1. Rb2CdFeCl6 (space group C2/m): r2SCAN+U+rVV10 mean Rb Bader volume 27.8 Å³, mean Cd Bader volume 15.5 Å³, mean Fe Bader volume 10.7 Å³, mean Cl Bader volume 30.1 Å³
2. C7H10B2O5 (space group P-1): r2SCAN+rVV10 m_e* (2° from [100]) 1.8 m_e, effective mass of electrons (12° from the normal to the a–c plane) 12 m_e
3. Ba3RhIn (space group C2/m): DFT-r2SCAN mean atoms-in-molecules (AIM) charge on Ba 1.01 e, mean atoms-in-molecules (AIM) charge on Rh -1.63 e, mean atoms-in-molecules (AIM) charge on In -1.41 e
4. LaMn2GeSi (space group I4mm): DFT-r2SCAN bulk modulus B_0 83 GPa
5. Li3TlTiS4 (space group P-43m): r2SCAN+rVV10 average electron effective mass 2.00 m_e
6. MnCrVSe4 (space group Cm): DFT-r2SCAN Fermi-level DOS projected onto Mn 3d orbitals (per eV per Mn atom) 0.15, Fermi-level DOS projected onto Cr 3d orbitals (per eV per Cr atom) 0.23, Fermi-level DOS projected onto V 3d orbitals (per eV per V atom) 0.94, Fermi-level DOS projected onto Se 4p orbitals (per eV per Se atom) 0.24
7. KIn2AcBr6 (space group R3): r2SCAN+rVV10 ΔH_f -1.6 eV atom⁻¹
8. Ca2As3 (space group P2/c): DFT-r2SCAN elastic constant C46 2.1 GPa
9. LiCu2O3 (space group Pmmn): DFT-r2SCAN absolute value of eQV_zz/h at the copper nucleus 45.8 MHz, max. NQR freq. (Cu) 23.0 MHz
10. AgZnF4 (space group P2_1/c): DFT-r2SCAN ΔE to next VB (same spin) 0.02 eV
11. Nb3AsSe3 (space group P6_3/m): DFT-r2SCAN number of electrons in occupied 4p states per Se atom 4.3, centre of gravity of the occupied Se 4p states with respect to the Fermi energy -3.81 eV
12. RbPrHP3O10 (space group P-1): DFT-r2SCAN number of electrons in occupied 3p states per P atom 1.1, P 3p-band center vs. VBM (occupied states) -5.20 eV, number of electrons in occupied 2p states per O atom 5.0, O 2p-band center vs. VBM (occupied states) -2.61 eV